Crystal & System & Method & Shortest Ga-As bond distance [Å] & Longest Ga–As bond [Å] & Distance from surface Ga to the bonded Co atom of the adsorbate [Å] \\
\hline
bare GaAs(110) & surface Ga atom (bonded to 3 As, and to Co of the adsorbate; 0.3 Å below the adsorbate-free surface's top heavy atom) beside intact adsorbed CoCp(CO)2, coverage 0.74 per nm² & r2SCAN+rVV10 & 2.45 & 2.50 & 2.84 \\